a-InGaZnO4 (cooling rate 3 K/ps), O atom (bonded to 2 Ga and 1 Zn; 2.31 Å from the defect) at an O vacancy (charge 0; the missing O was bonded to 2 Ga and 1 Zn; nearest metals Ga at 1.4 Å, Zn at 1.4 Å, Ga at 2.1 Å, Zn at 3.5 Å and Zn at 3.6 Å) / r²SCAN (remark: not checked against measurements; a learned potential made the glass; with the core hole its sign may differ) / initial-state O 1s binding-energy shift (relative to its element's mean in the defect-free film) -0.23 eV / initial-state O 1s binding-energy shift (relative to the same atom without the defect) 0.35 eV
amorphous In-Ga oxide (In:Ga = 1:1), O atom (bonded to 2 In and 1 Ga; 3.23 Å from the defect) at interstitial H (charge +1; as a hydroxyl; nearest metals In at 2.6 Å, In at 2.7 Å, In at 2.7 Å, In at 3.0 Å and Ga at 3.0 Å) / r²SCAN (remark: not checked against measurements; a learned potential made the glass; includes a lasting rearrangement of the glass; without the cell's charged background, about 0.2 eV higher per unit of positive charge; with the core hole its sign may differ) / initial-state O 1s binding-energy shift (relative to its element's mean in the defect-free film) 0.30 eV / initial-state O 1s binding-energy shift (relative to the same atom without the defect) -0.09 eV
amorphous In-Ga-Zn-O (In:Ga:Zn = 4:2:3), O atom (bonded to 1 In and 3 Zn; 3.72 Å from the defect) at interstitial H (charge -1; as H on metal; nearest metals In at 1.8 Å, Zn at 2.3 Å, In at 2.8 Å, Zn at 3.0 Å and Zn at 3.1 Å) / r²SCAN (remark: not checked against measurements; a learned potential made the glass; usually not the lowest form at this charge; without the cell's charged background, about 0.2 eV higher per unit of positive charge; with the core hole its sign may differ) / initial-state O 1s binding-energy shift (relative to its element's mean in the defect-free film) 0.19 eV / initial-state O 1s binding-energy shift (relative to the same atom without the defect) 0.03 eV
amorphous In-Ga-Zn-O (In:Ga:Zn = 3:1:2), O atom (bonded to 1 In and 2 Ga; 3.09 Å from the defect) at interstitial H (charge -1; as H on metal; nearest metals In at 1.7 Å, In at 3.1 Å, In at 3.3 Å, Ga at 3.6 Å and Zn at 3.7 Å) / r²SCAN (remark: not checked against measurements; a learned potential made the glass; usually not the lowest form at this charge; without the cell's charged background, about 0.2 eV higher per unit of positive charge; with the core hole its sign may differ) / initial-state O 1s binding-energy shift (relative to its element's mean in the defect-free film) 0.34 eV / initial-state O 1s binding-energy shift (relative to the same atom without the defect) -0.11 eV
amorphous In-Ga-Zn oxide (In:Ga:Zn = 2:2:1), O atom (bonded to 4 In; 3.94 Å from the defect) at interstitial H (charge -1; as a hydroxyl; nearest metals Ga at 2.6 Å, In at 2.6 Å, Ga at 2.6 Å, In at 2.7 Å and Ga at 3.1 Å) / r²SCAN (remark: not checked against measurements; a learned potential made the glass; it may ionize in a larger cell; metals trap two of the electrons, and in HSE06 such forms are almost never as stable as charge +1; without the cell's charged background, about 0.2 eV higher per unit of positive charge; with the core hole its sign may differ) / initial-state O 1s binding-energy shift (relative to its element's mean in the defect-free film) -0.28 eV / initial-state O 1s binding-energy shift (relative to the same atom without the defect) -0.27 eV
amorphous In-Ga-Zn-O (In:Ga:Zn = 10:1:1), O atom (bonded to 3 In and 1 Ga; 3.09 Å from the defect) at interstitial H (charge +1; as a hydroxyl; nearest metals In at 2.5 Å, In at 2.6 Å, Zn at 2.8 Å, In at 3.1 Å and Ga at 3.3 Å) / r²SCAN (remark: not checked against measurements; a learned potential made the glass; without the cell's charged background, about 0.2 eV higher per unit of positive charge; with the core hole its sign may differ) / initial-state O 1s binding-energy shift (relative to its element's mean in the defect-free film) 0.46 eV / initial-state O 1s binding-energy shift (relative to the same atom without the defect) -0.01 eV
amorphous In-Ga-Zn oxide (In:Ga:Zn = 1:1:4), O atom (bonded to 1 In, 1 Ga and 1 Zn; 3.46 Å from the defect) at interstitial H (charge -1; as H on metal; nearest metals In at 1.8 Å, In at 2.0 Å, Zn at 3.0 Å, Zn at 3.0 Å and Zn at 3.2 Å) / r²SCAN (remark: not checked against measurements; a learned potential made the glass; usually not the lowest form at this charge; includes a lasting rearrangement of the glass; without the cell's charged background, about 0.2 eV higher per unit of positive charge; with the core hole its sign may differ) / initial-state O 1s binding-energy shift (relative to its element's mean in the defect-free film) 0.09 eV / initial-state O 1s binding-energy shift (relative to the same atom without the defect) 0.05 eV
amorphous In-Ga-Zn-O (In:Ga:Zn = 1:1:2), O atom (bonded to 2 In, 1 Ga and 1 Zn; 2.77 Å from the defect) at interstitial H (charge -1; as a hydroxyl; nearest metals In at 2.5 Å, In at 2.6 Å, Zn at 2.6 Å, Zn at 2.8 Å and In at 2.9 Å) / r²SCAN (remark: not checked against measurements; a learned potential made the glass; metals trap two of the electrons, and in HSE06 such forms are almost never as stable as charge +1; without the cell's charged background, about 0.2 eV higher per unit of positive charge; with the core hole its sign may differ) / initial-state O 1s binding-energy shift (relative to its element's mean in the defect-free film) -0.02 eV / initial-state O 1s binding-energy shift (relative to the same atom without the defect) -0.15 eV
non-crystalline In-Ga oxide of metal composition In:Ga = 1:2, O atom (neighbours Ga at 1.87 Å (which has 3 O), Ga at 1.95 Å (5 O), In at 2.12 Å (5 O); 2.69 Å from the defect) at interstitial H (charge -1; as H on metal; nearest metals Ga at 1.5 Å, In at 3.0 Å, In at 3.0 Å, Ga at 3.1 Å and Ga at 3.2 Å) / r²SCAN (remark: not checked against measurements; a learned potential made the glass; usually not the lowest form at this charge; without the cell's charged background, about 0.2 eV higher per unit of positive charge; with the core hole its sign may differ) / initial-state O 1s binding-energy shift (relative to its element's mean in the defect-free film) -0.02 eV / initial-state O 1s binding-energy shift (relative to the same atom without the defect) -0.24 eV
amorphous In-Ga-Zn-O (In:Ga:Zn = 1:3:2), O atom (bonded to 1 In, 2 Ga and 1 Zn; 3.66 Å from the defect) at interstitial H (charge +1; as a hydroxyl; nearest metals Ga at 2.4 Å, Zn at 2.5 Å, Zn at 2.8 Å, Zn at 2.9 Å and Zn at 2.9 Å) / r²SCAN (remark: not checked against measurements; a learned potential made the glass; without the cell's charged background, about 0.2 eV higher per unit of positive charge; with the core hole its sign may differ) / initial-state O 1s binding-energy shift (relative to its element's mean in the defect-free film) 0.60 eV / initial-state O 1s binding-energy shift (relative to the same atom without the defect) 0.13 eV
amorphous In-Zn oxide (In:Zn = 1:5), O atom (bonded to 1 In and 3 Zn; 2.39 Å from the defect) at interstitial H (charge +1; as a hydroxyl; nearest metals Zn at 2.3 Å, Zn at 2.4 Å, Zn at 2.4 Å, Zn at 2.5 Å and Zn at 2.9 Å) / r²SCAN (remark: not checked against measurements; a learned potential made the glass; includes a lasting rearrangement of the glass; without the cell's charged background, about 0.2 eV higher per unit of positive charge; with the core hole its sign may differ) / initial-state O 1s binding-energy shift (relative to its element's mean in the defect-free film) 0.10 eV / initial-state O 1s binding-energy shift (relative to the same atom without the defect) -0.09 eV
non-crystalline In-Zn oxide of metal composition In:Zn = 2:1, O atom (bonded to 4 In; 3.38 Å from the defect) at interstitial H (charge +1; as a hydroxyl; nearest metals In at 2.4 Å, In at 2.7 Å, In at 2.8 Å, In at 2.9 Å and In at 3.3 Å) / r²SCAN (remark: not checked against measurements; a learned potential made the glass; without the cell's charged background, about 0.2 eV higher per unit of positive charge; with the core hole its sign may differ) / initial-state O 1s binding-energy shift (relative to its element's mean in the defect-free film) 0.07 eV / initial-state O 1s binding-energy shift (relative to the same atom without the defect) 0.22 eV
non-crystalline In-Ga oxide of metal composition In:Ga = 1:5, O atom (bonded to 3 Ga; to 4 Ga without the defect; 3.15 Å from the defect) at an O vacancy holding two H (charge 0; as two H on metals; the missing O was bonded to 1 In and 3 Ga; nearest metals Ga at 2.1 Å, Ga at 2.1 Å, In at 2.3 Å, Ga at 2.8 Å and In at 3.5 Å) / r²SCAN (remark: not checked against measurements; a learned potential made the glass; with the core hole its sign may differ) / initial-state O 1s binding-energy shift (relative to its element's mean in the defect-free film) 0.32 eV / initial-state O 1s binding-energy shift (relative to the same atom without the defect) -0.34 eV
non-crystalline In-Zn oxide of metal composition In:Zn = 1:3, O atom (neighbours Zn at 1.94 Å (which has 4 O), Zn at 2.00 Å (4 O), In at 2.12 Å (6 O), In at 2.15 Å (6 O)), non-defective cell, melt-quench realization 4 / r²SCAN (remark: not checked against measurements; a learned potential made the glass) / initial-state O 1s binding-energy shift (relative to its element's mean in the defect-free film) 0.08 eV
non-crystalline In-Ga oxide of metal composition In:Ga = 3:1, O atom (bonded to 3 In and 1 Ga; 2.60 Å from the defect) at an O vacancy holding two H (charge +2; as one H on metal and a hydroxyl; the missing O was bonded to 3 In; nearest metals In at 1.8 Å, In at 2.2 Å, In at 2.3 Å, In at 3.7 Å and In at 3.7 Å) / r²SCAN (remark: not checked against measurements; a learned potential made the glass; without the cell's charged background, about 0.2 eV higher per unit of positive charge; with the core hole its sign may differ) / initial-state O 1s binding-energy shift (relative to its element's mean in the defect-free film) 0.20 eV / initial-state O 1s binding-energy shift (relative to the same atom without the defect) 0.14 eV
amorphous In-Ga-Zn-O (In:Ga:Zn = 1:2:1), O atom (bonded to 2 In and 1 Ga; 3.80 Å from the defect) at an O vacancy holding one H (charge +1; as H on metal; the missing O was bonded to 1 In and 2 Ga; nearest metals Ga at 1.8 Å, In at 1.9 Å, Ga at 2.2 Å, Ga at 3.6 Å and Ga at 3.7 Å) / r²SCAN (remark: not checked against measurements; a learned potential made the glass; includes a lasting rearrangement of the glass; without the cell's charged background, about 0.2 eV higher per unit of positive charge; with the core hole its sign may differ) / initial-state O 1s binding-energy shift (relative to its element's mean in the defect-free film) -0.35 eV / initial-state O 1s binding-energy shift (relative to the same atom without the defect) -0.07 eV
amorphous In-Ga-Zn oxide (In:Ga:Zn = 4:1:1), O atom (bonded to 4 In; 1.79 Å from the defect) at an O vacancy (charge +2; the missing O was bonded to 2 In and 2 Zn; nearest metals In at 2.0 Å, Zn at 2.4 Å, In at 2.7 Å, Zn at 2.8 Å and In at 3.4 Å) / r²SCAN (remark: not checked against measurements; a learned potential made the glass; includes a lasting rearrangement of the glass; without the cell's charged background, about 0.2 eV higher per unit of positive charge; with the core hole its sign may differ) / initial-state O 1s binding-energy shift (relative to its element's mean in the defect-free film) 0.39 eV / initial-state O 1s binding-energy shift (relative to the same atom without the defect) 0.74 eV
amorphous In-Ga-Zn-O (In:Ga:Zn = 1:3:6), O atom (bonded to 2 In and 1 Zn; 3.62 Å from the defect) at interstitial H (charge +1; as a hydroxyl; nearest metals Ga at 2.4 Å, Zn at 2.4 Å, Zn at 2.6 Å, Ga at 3.2 Å and Zn at 3.4 Å) / r²SCAN (remark: not checked against measurements; a learned potential made the glass; without the cell's charged background, about 0.2 eV higher per unit of positive charge; with the core hole its sign may differ) / initial-state O 1s binding-energy shift (relative to its element's mean in the defect-free film) -0.15 eV / initial-state O 1s binding-energy shift (relative to the same atom without the defect) 0.06 eV
glassy Ga2O3, O atom (bonded to 2 Ga; 3.56 Å from the defect) at interstitial H (charge +1; as a hydroxyl; nearest metals Ga at 2.4 Å, Ga at 2.5 Å, Ga at 2.7 Å, Ga at 3.1 Å and Ga at 3.3 Å) / r²SCAN (remark: not checked against measurements; a learned potential made the glass; includes a lasting rearrangement of the glass; without the cell's charged background, about 0.2 eV higher per unit of positive charge; with the core hole its sign may differ) / initial-state O 1s binding-energy shift (relative to its element's mean in the defect-free film) -0.31 eV / initial-state O 1s binding-energy shift (relative to the same atom without the defect) 0.21 eV
amorphous Ga-Zn oxide (Ga:Zn = 1:1), O atom (bonded to 3 Zn; 3.20 Å from the defect) at an O vacancy (charge 0; the missing O was bonded to 1 Ga and 3 Zn; nearest metals Zn at 1.5 Å, Ga at 1.7 Å, Zn at 1.8 Å, Zn at 2.5 Å and Ga at 3.3 Å) / r²SCAN (remark: not checked against measurements; a learned potential made the glass; with the core hole its sign may differ) / initial-state O 1s binding-energy shift (relative to its element's mean in the defect-free film) -0.56 eV / initial-state O 1s binding-energy shift (relative to the same atom without the defect) -0.15 eV
non-crystalline Ga-Zn oxide of metal composition Ga:Zn = 5:1, O atom (bonded to 3 Ga; 2.92 Å from the defect) at an O vacancy holding one H (charge +1; as H on metal; the missing O was bonded to 3 Ga; nearest metals Ga at 1.8 Å, Ga at 2.2 Å, Ga at 2.4 Å, Ga at 3.3 Å and Ga at 3.5 Å) / r²SCAN (remark: not checked against measurements; a learned potential made the glass; without the cell's charged background, about 0.2 eV higher per unit of positive charge; with the core hole its sign may differ) / initial-state O 1s binding-energy shift (relative to its element's mean in the defect-free film) 0.54 eV / initial-state O 1s binding-energy shift (relative to the same atom without the defect) -0.07 eV
amorphous In-Ga-Zn-O (In:Ga:Zn = 3:1:1), O atom (bonded to 1 Ga and 2 Zn; 2.75 Å from the defect) at an O vacancy holding two H (charge +2; as one H on metal and a hydroxyl; the missing O was bonded to 1 In and 3 Zn; nearest metals In at 2.0 Å, Zn at 2.1 Å, Zn at 2.3 Å, Zn at 2.8 Å and Zn at 3.1 Å) / r²SCAN (remark: not checked against measurements; a learned potential made the glass; without the cell's charged background, about 0.2 eV higher per unit of positive charge; with the core hole its sign may differ) / initial-state O 1s binding-energy shift (relative to its element's mean in the defect-free film) 0.10 eV / initial-state O 1s binding-energy shift (relative to the same atom without the defect) 0.31 eV
amorphous In-Ga-Zn-O (In:Ga:Zn = 2:1:1), O atom (bonded to 3 In and 1 Ga; 3.26 Å from the defect) at an O vacancy holding two H (charge +2; as one H on metal and a hydroxyl; the missing O was bonded to 3 In; nearest metals In at 1.9 Å, In at 2.1 Å, In at 2.3 Å, In at 3.1 Å and Ga at 3.3 Å) / r²SCAN (remark: not checked against measurements; a learned potential made the glass; without the cell's charged background, about 0.2 eV higher per unit of positive charge; with the core hole its sign may differ) / initial-state O 1s binding-energy shift (relative to its element's mean in the defect-free film) 0.72 eV / initial-state O 1s binding-energy shift (relative to the same atom without the defect) 0.12 eV
amorphous In-Zn oxide (In:Zn = 5:1), O atom (bonded to 3 In and 1 Zn; 3.48 Å from the defect) at interstitial H (charge -1; as H on metal; nearest metals Zn at 1.6 Å, In at 1.9 Å, In at 2.9 Å, Zn at 3.1 Å and In at 3.5 Å) / r²SCAN (remark: not checked against measurements; a learned potential made the glass; usually not the lowest form at this charge; without the cell's charged background, about 0.2 eV higher per unit of positive charge; with the core hole its sign may differ) / initial-state O 1s binding-energy shift (relative to its element's mean in the defect-free film) -0.01 eV / initial-state O 1s binding-energy shift (relative to the same atom without the defect) 0.11 eV
amorphous In-Ga-Zn-O (In:Ga:Zn = 1:4:1), O atom (bonded to 2 In, 1 Ga and 1 Zn; 3.58 Å from the defect) at an O vacancy holding one H (charge +1; as H on metal; the missing O was bonded to 1 In and 2 Ga; nearest metals Ga at 1.7 Å, Ga at 1.9 Å, In at 2.2 Å, Ga at 3.4 Å and In at 3.4 Å) / r²SCAN (remark: not checked against measurements; a learned potential made the glass; without the cell's charged background, about 0.2 eV higher per unit of positive charge; with the core hole its sign may differ) / initial-state O 1s binding-energy shift (relative to its element's mean in the defect-free film) 0.16 eV / initial-state O 1s binding-energy shift (relative to the same atom without the defect) -0.08 eV
amorphous In-Ga-Zn-O (In:Ga:Zn = 2:1:3), O atom (bonded to 2 In and 2 Zn; 3.10 Å from the defect) at interstitial H (charge -1; as H on metal; nearest metals In at 1.7 Å, Ga at 2.6 Å, Zn at 2.7 Å, Ga at 2.8 Å and Zn at 3.1 Å) / r²SCAN (remark: not checked against measurements; a learned potential made the glass; usually not the lowest form at this charge; includes a lasting rearrangement of the glass; without the cell's charged background, about 0.2 eV higher per unit of positive charge; with the core hole its sign may differ) / initial-state O 1s binding-energy shift (relative to its element's mean in the defect-free film) -0.27 eV / initial-state O 1s binding-energy shift (relative to the same atom without the defect) 0.03 eV
amorphous In-Zn oxide (In:Zn = 1:2), O atom (bonded to 2 In and 2 Zn; 3.90 Å from the defect) at interstitial H (charge +1; as a hydroxyl; nearest metals Zn at 2.4 Å, Zn at 2.6 Å, Zn at 2.6 Å, Zn at 2.6 Å and Zn at 2.7 Å) / r²SCAN (remark: not checked against measurements; a learned potential made the glass; the structure isn't a minimum in HSE06; without the cell's charged background, about 0.2 eV higher per unit of positive charge; with the core hole its sign may differ) / initial-state O 1s binding-energy shift (relative to its element's mean in the defect-free film) 0.03 eV / initial-state O 1s binding-energy shift (relative to the same atom without the defect) -0.01 eV
non-crystalline Ga-Zn oxide of metal composition Ga:Zn = 2:1, O atom (neighbours Ga at 1.85 Å (which has 5 O), Ga at 1.86 Å (5 O), Zn at 1.87 Å (4 O)), non-defective cell, melt-quench realization 2 / r²SCAN (remark: not checked against measurements; a learned potential made the glass) / initial-state O 1s binding-energy shift (relative to its element's mean in the defect-free film) -0.40 eV
amorphous In-Ga-Zn-O (In:Ga:Zn = 3:2:1), O atom (bonded to 4 In; 3.97 Å from the defect) at interstitial H (charge -1; as H on metal; nearest metals In at 1.9 Å, In at 1.9 Å, Zn at 2.7 Å, In at 3.2 Å and In at 3.3 Å) / r²SCAN (remark: not checked against measurements; a learned potential made the glass; usually not the lowest form at this charge; without the cell's charged background, about 0.2 eV higher per unit of positive charge; with the core hole its sign may differ) / initial-state O 1s binding-energy shift (relative to its element's mean in the defect-free film) -0.48 eV / initial-state O 1s binding-energy shift (relative to the same atom without the defect) -0.02 eV